We ran ωB97M-V without VV10//ωB97X-D3(BJ) on gaseous Au(N2) (name: (dinitrogen)gold) and found that its permanent dipole moment (PDM) is 0.19 D.

When gaseous RhF6 (from the crystal with space group Pnma, 4 formula units per primitive cell, hypothetical packing copied from the Ir analogue) is calculated with rev-vdW-DF2, the magnitude of the molecular dipole is 0.00 D, the lowest harmonic wavenumber is 191 1/cm and the average Rh–F bond length is 1.851 Å.

We ran PBE0-D3(BJ) on gaseous Ir(acac)(CO)2 (acac: acetylacetonato) and found that its dipole moment of the molecule, μ is 4.69 D, its highest occupied molecular orbital (HOMO) energy is -6.84 eV, its calculated HOMO-LUMO separation is 5.11 eV, its zero-point correction is 345.7 kJ mol⁻¹, its standard-state entropy at 298 K is 473 J/(mol K) and its harmonic frequency of the strongest IR band is 2099 1/cm.

When gaseous TeOCl (name: chlorooxotellurium) is calculated with ωB97M-V without VV10//ωB97X-D3(BJ), the permanent dipole moment (PDM) is 3.33 D.